Simulation summary

Task: estimate the r2SCAN+SOC result for electron carriers in orthorhombic dicalcium stannide (remark: The undoped crystal's own electrons and holes change the coefficient by 10 μV/K or more up to 10¹⁹ per cm³ at 600 K and up to 10²⁰ at 900 K, and the second set's often at heavier doping and lower temperature too. Those values hang on the gap, and on giving electrons and holes the same relaxation time. r2SCAN usually makes a gap too narrow. HSE06 gives these bands a gap of 0.37 eV).
Answer: (PF/τ)_max (300 K, abs(S) ≥ 100 μV/K) 11 ×10¹⁰ W/(m K² s)

Task: estimate the r2SCAN+U result for Y$_2$Mo$_2$O$_7$ (space group I4$_1$/a) (remark: without LO-TO splitting).
Answer: ω$_{max}$(Γ) 741 cm⁻¹